| Compound | Space group | Functional | Computed band gap [eV] |
|---|---|---|---|
| rhombohedral ordered Hg0.5Cd0.5Te | R3m, No. 160 | HSE | 0.6 |
| trigonal Cd2BaSb2 | P-3m1, No. 164 | HSEsol | 0.5 |